Simulation summary

Within r2SCAN molecular dynamics, the recoil ejection of O from the surface of fluorinated bixbyite Y2O3(111), with 9.3 F per nm² (kick along the outward normal to the O atom, which has 3 O-Y bonds to the surface and lies 0.35 Å below the highest atom, 1.94 nm² cell at 0 K) (remark: not checked against measurements; from the kinematics of one elastic head-on hit from behind, so not a sputtering threshold) is found to have a He ion energy required to give the threshold recoil in a head-on elastic collision of 16.5 eV, a Ne ion energy required to give the threshold recoil in a head-on elastic collision of 10.7 eV, an Ar ion energy required to give the threshold recoil in a head-on elastic collision of 13.0 eV, a Kr ion energy required to give the threshold recoil in a head-on elastic collision of 19.7 eV, a Xe ion energy required to give the threshold recoil in a head-on elastic collision of 27.3 eV and an electron energy at which the maximum energy transfer T_max equals the threshold recoil energy of 72.1 keV.
Within r2SCAN molecular dynamics, the recoil ejection of Cu from the surface of Cu2O(111) surface without adsorbates (kick along the outward normal to the Cu atom, which has 1 Cu-O bond to the surface and lies 1.23 Å below the highest atom, 1.24 nm² cell at 0 K) (remark: not checked against measurements; may be off, as the trajectory didn't conserve energy well; from the kinematics of one elastic head-on hit from behind, so not a sputtering threshold) is found to have a He ion energy required to give the threshold recoil in a head-on elastic collision of 19.5 eV, a Ne ion energy required to give the threshold recoil in a head-on elastic collision of 5.94 eV, an Ar ion energy required to give the threshold recoil in a head-on elastic collision of 4.59 eV, a Kr ion energy required to give the threshold recoil in a head-on elastic collision of 4.43 eV, a Xe ion energy required to give the threshold recoil in a head-on elastic collision of 4.95 eV and an electron energy at which the maximum energy transfer T_max equals the threshold recoil energy of 113 keV.